DFT results

Q: What does r2SCAN-D4//ωB97X-D3(BJ) give for gaseous ZrH2⁻ (doublet, anion of: zirconium dihydride)?
A: The electronic energy difference E(quartet) − E(doublet) is 0.00 eV.